{"formula": "AlGaGd", "sg": "P-6m2, #187", "xc": "r²SCAN", "net magnetization [μB per atom]": 0.00}
{"formula": "Pd2IrSc3Gd3", "sg": "P-62m, #189", "xc": "r²SCAN", "net magnetization [μB per atom]": 2.68}
{"formula": "Ba2NiSn3", "sg": "Pmmn", "xc": "GGA-PBE", "net magnetization [μB per atom]": 0.00}
{"formula": "Al6ThNdLa", "sg": "P6mm, #183", "xc": "r²SCAN", "remark": "4f moments left out", "net magnetization [μB per atom]": 0.00}
{"formula": "TlF", "sg": "Pbcm, #57", "xc": "vdW-DF-cx", "net magnetization [μB per atom]": 0.00}
{"formula": "ThOF2", "sg": "P6_3/mmc, #194", "xc": "r²SCAN", "net magnetization [μB per atom]": 0.00}
{"formula": "MgNa2S2", "sg": "P3m1, #156", "xc": "r2SCAN+rVV10", "net magnetization [μB per atom]": 0.00}
{"formula": "PrRu2P2", "sg": "I4/mmm", "xc": "LDA", "remark": "4f moments left out", "net magnetization [μB per atom]": 0.00}
{"formula": "LiSi5BO12", "sg": "C222_1, #20", "xc": "r²SCAN", "net magnetization [μB per atom]": 0.00}
{"formula": "CuS", "sg": "P-3m1, #164", "xc": "r²SCAN", "net magnetization [μB per atom]": 0.00}
{"formula": "Ni4MgDy", "sg": "F-43m, #216", "xc": "r²SCAN", "remark": "4f moments left out", "net magnetization [μB per atom]": 0.10}
{"formula": "cubic ZrSrO3", "sg": "Pm-3m, #221", "xc": "r2SCAN+rVV10", "net magnetization [μB per atom]": 0.00}
{"formula": "Al5Ru3La4", "sg": "Amm2, #38", "xc": "r²SCAN", "net magnetization [μB per atom]": 0.00}
{"formula": "PbCa3S4", "sg": "Pmmm, #47", "xc": "r²SCAN", "net magnetization [μB per atom]": 0.00}
{"formula": "PdLi2H", "sg": "P3m1, #156", "xc": "r²SCAN", "net magnetization [μB per atom]": 0.00}
{"formula": "LiReN2", "sg": "P63/mmc", "xc": "r²SCAN", "net magnetization [μB per atom]": 0.00}
{"formula": "TaAgO3", "sg": "R-3c, #167", "xc": "r2SCAN+rVV10", "net magnetization [μB per atom]": 0.00}
{"formula": "Ba11Te3S6F4", "sg": "R-3m, #166", "xc": "r2SCAN+rVV10", "net magnetization [μB per atom]": 0.00}
{"formula": "AgSrAs", "sg": "P6_3/mmc, #194", "xc": "r2SCAN+rVV10", "net magnetization [μB per atom]": 0.00}
{"formula": "SrSF", "sg": "I4/mmm, #139", "xc": "r²SCAN", "net magnetization [μB per atom]": 0.00}
{"formula": "Ga2RuAc", "sg": "P2_1/m, #11", "xc": "r²SCAN", "net magnetization [μB per atom]": 0.00}
{"formula": "ThRh3", "sg": "Pm-3m", "xc": "r2SCAN+rVV10", "net magnetization [μB per atom]": 0.00}
{"formula": "OsHoSi", "sg": "Pnma, #62", "xc": "r²SCAN", "remark": "4f moments left out", "net magnetization [μB per atom]": 0.00}
{"formula": "FeSb2", "sg": "Pnnm, #58", "xc": "r²SCAN", "net magnetization [μB per atom]": 0.00}